compound, space group, system, theory, remark, result
K4Na2TeO6, P21/c, holes, HSE06+SOC, "The holes are so heavy that they may hop rather than move in bands, which the calculation assumes", Seebeck coefficient S at T = 300 K and doping concentration 1e+18 cm⁻³ 752 uV/K; Seebeck coefficient S at T = 300 K and doping concentration 1e+19 cm⁻³ 554 uV/K; Seebeck coefficient S at T = 300 K and doping concentration 1e+20 cm⁻³ 357 uV/K; Seebeck coefficient S at T = 300 K and doping concentration 1e+21 cm⁻³ 169 uV/K
thortveitite-type Tm2Si2O7, -, electrons, r2SCAN+SOC, -, Seebeck coefficient S at T = 300 K and doping concentration 1e+18 cm⁻³ -404 uV/K; Seebeck coefficient S at T = 300 K and doping concentration 1e+19 cm⁻³ -213 uV/K; Seebeck coefficient S at T = 300 K and doping concentration 1e+20 cm⁻³ -69 uV/K
HP-clinoenstatite MgSiO3, -, electrons, HSE06+SOC, -, Seebeck coefficient S at T = 300 K and doping concentration 1e+18 cm⁻³ -381 uV/K; Seebeck coefficient S at T = 300 K and doping concentration 1e+19 cm⁻³ -193 uV/K; Seebeck coefficient S at T = 300 K and doping concentration 1e+20 cm⁻³ -58 uV/K
CdZn2O3, Cc, electrons, HSE06+SOC, -, Seebeck coefficient S at T = 300 K and doping concentration 1e+18 cm⁻³ -295 uV/K; Seebeck coefficient S at T = 300 K and doping concentration 1e+19 cm⁻³ -123 uV/K; Seebeck coefficient S at T = 300 K and doping concentration 1e+20 cm⁻³ -33 uV/K
Ba3(PSe4)(PO4), P-1, electrons, r2SCAN+SOC, -, Seebeck coefficient S at T = 300 K and doping concentration 1e+18 cm⁻³ -502 uV/K; Seebeck coefficient S at T = 300 K and doping concentration 1e+19 cm⁻³ -309 uV/K; Seebeck coefficient S at T = 300 K and doping concentration 1e+20 cm⁻³ -139 uV/K; Seebeck coefficient S at T = 300 K and doping concentration 1e+21 cm⁻³ -12 uV/K
α-PbO, P4/nmm, holes, r2SCAN+SOC, -, Seebeck coefficient S at T = 300 K and doping concentration 1e+18 cm⁻³ 633 uV/K; Seebeck coefficient S at T = 300 K and doping concentration 1e+19 cm⁻³ 434 uV/K; Seebeck coefficient S at T = 300 K and doping concentration 1e+20 cm⁻³ 235 uV/K; Seebeck coefficient S at T = 300 K and doping concentration 1e+21 cm⁻³ 58 uV/K
Ga4TiO8, C2/m, electrons, HSE06+SOC, -, Seebeck coefficient S at T = 300 K and doping concentration 1e+18 cm⁻³ -593 uV/K; Seebeck coefficient S at T = 300 K and doping concentration 1e+19 cm⁻³ -398 uV/K; Seebeck coefficient S at T = 300 K and doping concentration 1e+20 cm⁻³ -225 uV/K; Seebeck coefficient S at T = 300 K and doping concentration 1e+21 cm⁻³ -82 uV/K
V2O3(SeO4)2, C2/c, electrons, r2SCAN+SOC, -, Seebeck coefficient S at T = 300 K and doping concentration 1e+18 cm⁻³ -639 uV/K; Seebeck coefficient S at T = 300 K and doping concentration 1e+19 cm⁻³ -441 uV/K; Seebeck coefficient S at T = 300 K and doping concentration 1e+20 cm⁻³ -250 uV/K; Seebeck coefficient S at T = 300 K and doping concentration 1e+21 cm⁻³ -96 uV/K
Li6UO6, R-3m, electrons, r2SCAN+SOC, "The electrons are so heavy that they may hop rather than move in bands, which the calculation assumes", Seebeck coefficient S at T = 300 K and doping concentration 1e+18 cm⁻³ -807 uV/K; Seebeck coefficient S at T = 300 K and doping concentration 1e+19 cm⁻³ -608 uV/K; Seebeck coefficient S at T = 300 K and doping concentration 1e+20 cm⁻³ -409 uV/K; Seebeck coefficient S at T = 300 K and doping concentration 1e+21 cm⁻³ -205 uV/K
ordered Mg0.5Cd0.25Zn0.25Se, I-42m, electrons, HSE06+SOC, -, Seebeck coefficient S at T = 300 K and doping concentration 1e+18 cm⁻³ -269 uV/K; Seebeck coefficient S at T = 300 K and doping concentration 1e+19 cm⁻³ -104 uV/K; Seebeck coefficient S at T = 300 K and doping concentration 1e+20 cm⁻³ -27 uV/K
Cu2CdGeSe3S, Cm, holes, r2SCAN+SOC, "The undoped crystal's own electrons and holes change the coefficient by 10 μV/K or more up to 10¹⁹ per cm³ at 600 K and up to 10²⁰ at 900 K, and the second set's often at heavier doping and lower temperature too. Those values, of which some even have their sign reversed, hang on the gap, and on giving electrons and holes the same relaxation time. r2SCAN usually makes a gap too narrow. HSE06 gives these bands a gap of 0.97 eV", Seebeck coefficient S at T = 300 K and doping concentration 1e+18 cm⁻³ 524 uV/K; Seebeck coefficient S at T = 300 K and doping concentration 1e+19 cm⁻³ 336 uV/K; Seebeck coefficient S at T = 300 K and doping concentration 1e+20 cm⁻³ 178 uV/K; Seebeck coefficient S at T = 300 K and doping concentration 1e+21 cm⁻³ 66 uV/K
kalicinite (KHCO3), -, electrons, r2SCAN+SOC, -, Seebeck coefficient S at T = 300 K and doping concentration 1e+18 cm⁻³ -491 uV/K; Seebeck coefficient S at T = 300 K and doping concentration 1e+19 cm⁻³ -295 uV/K; Seebeck coefficient S at T = 300 K and doping concentration 1e+20 cm⁻³ -121 uV/K; Seebeck coefficient S at T = 300 K and doping concentration 1e+21 cm⁻³ -36 uV/K
TlHoSe2, R-3m, electrons, r2SCAN+SOC, -, Seebeck coefficient S at T = 300 K and doping concentration 1e+18 cm⁻³ -629 uV/K; Seebeck coefficient S at T = 300 K and doping concentration 1e+19 cm⁻³ -431 uV/K; Seebeck coefficient S at T = 300 K and doping concentration 1e+20 cm⁻³ -238 uV/K; Seebeck coefficient S at T = 300 K and doping concentration 1e+21 cm⁻³ -90 uV/K
Zn2InPN4, Pmn21, electrons, HSE06+SOC, -, Seebeck coefficient S at T = 300 K and doping concentration 1e+18 cm⁻³ -334 uV/K; Seebeck coefficient S at T = 300 K and doping concentration 1e+19 cm⁻³ -152 uV/K; Seebeck coefficient S at T = 300 K and doping concentration 1e+20 cm⁻³ -42 uV/K
r-BN, R3m, electrons, HSE06+SOC, -, Seebeck coefficient S at T = 300 K and doping concentration 1e+18 cm⁻³ -553 uV/K; Seebeck coefficient S at T = 300 K and doping concentration 1e+19 cm⁻³ -356 uV/K; Seebeck coefficient S at T = 300 K and doping concentration 1e+20 cm⁻³ -171 uV/K; Seebeck coefficient S at T = 300 K and doping concentration 1e+21 cm⁻³ -50 uV/K
BaAlSiH, P3m1, holes, r2SCAN+SOC, "The undoped crystal's own electrons and holes change the coefficient by 10 μV/K or more up to 10¹⁹ per cm³ at 900 K, and the second set's often at heavier doping and lower temperature too. Those values hang on the gap, and on giving electrons and holes the same relaxation time. r2SCAN usually makes a gap too narrow. HSE06 gives these bands a gap of 1.18 eV", Seebeck coefficient S at T = 300 K and doping concentration 1e+18 cm⁻³ 511 uV/K; Seebeck coefficient S at T = 300 K and doping concentration 1e+19 cm⁻³ 316 uV/K; Seebeck coefficient S at T = 300 K and doping concentration 1e+20 cm⁻³ 144 uV/K; Seebeck coefficient S at T = 300 K and doping concentration 1e+21 cm⁻³ 67 uV/K